Computed values

Task: estimate the PBE+D3(BJ) result for 2H-WSe2 (+3% biaxial strain in the (0001) plane, other dimensions held) (remark: doubtful).
Answer: ε_∞ (isotropic average) 13.16

Task: estimate the LDA result for L11 NiCu.
Answer: DOS within ~0.2 eV of E_F 0.803 states/eV per atom and average band velocity magnitude at E_F 3.681 10⁵ m/s

Q: What does PET-OMat-S (machine-learned potential) give for RuNi4Si10 (space group Immm, no. 71)?
A: The incompressibility is 156 GPa.

Q: What does r2SCAN+rVV10 give for HfSSe (space group P21/m, no. 11) (-1.6% uniaxial strain along [001])?
A: The theoretical minimum direct band gap is 1.182 eV.